First-principles data

Crystal	Symmetry	Case	Theory	Remark	Result
Te5Se3	I4/mmm	-	rev-vdW-DF2	doubtful: the cell and its end members may not have kept one structure	ΔE_mix vs. Cmmm Te and Cmmm Se -26.83 meV atom⁻¹
Ru (elemental ruthenium)	Fm-3m, No. 225	(110) face, 8.0 Å thick layer	optB86b-vdW	doubtful: it includes the strain energy of another functional's geometry	surface formation energy 3.29 J m-2
Sn₂GeSi₉	P31m, No. 157	neutral silicon-site vacancy (next to 1 Ge, 1 Si and 2 Sn), 36-atom simulation cell	r2SCAN	-	mean outward relaxation of the nearest neighbours around the defect -0.245 Å; largest host-atom relaxation distance 0.395 Å
rock-salt titanium(III) nitride	-	neutral nitrogen-site vacancy, in the nitrogen-rich limit, using a cell of 32 atoms	r2SCAN	doubtful: it includes the strain energy of another functional's geometry	ΔEf 3.17 eV